Computed values

r2SCAN+D3(BJ)-ATM+SOC predicts that a neutral Ge interstitial in La8Ge5Sn (space group I-4) (28-atom cell) has a density of states within about 0.4 eV of the Fermi level of 0.441 states/eV per atom.
BEEF-vdW gives Ti3ZnAl (space group C2/c) a density of states within about 0.4 eV of the Fermi level of 0.994 states/eV per atom.
HSE predicts that Zr at the Sc position in Ni2ScP2 (space group #164) (substituted fraction x = 1/6) has a density of states within about 0.4 eV of the Fermi level of 0.512 states/eV per atom.
GGA-PBEsol gives GaCo3Hf3 (space group #63) a density of states within about 0.4 eV of the Fermi level of 0.815 states/eV per atom.